compound  symmetry  case  method  remark  energy of formation [eV]
monoclinic Pt3S2Se2Te2  C2/m  neutral selenium-on-tellurium antisite defect, 27-atom cell, chemical potentials of the pure elements  r2SCAN+rVV10  -  -0.1
orthorhombic Sr5Pb3F  Fmmm  neutral missing lead atom (9-fold site), 36-atom cell, chemical potentials of the pure elements  r2SCAN+SOC  doubtful: it includes the strain energy of another functional's geometry  1.5
Rb4AuBr3  Cmmm  neutral O interstitial, 32-atom cell, from the pure elements  HSE06  -  -0.8
SnGe2N4  Fd-3m  neutral N vacancy, 28-atom cell, from the pure elements  MACE-MPA-0 (machine-learned potential)  -  0.9